Computed values

LDA gives a two-dimensional structure of Ga$_6$Te$_2$SeS$_3$ (remark: doubtful: it includes the strain energy of another functional's geometry) an energy of mixing from Ga3TeSe2 and Ga3TeS2 as such sheets of 1.045 meV/atom.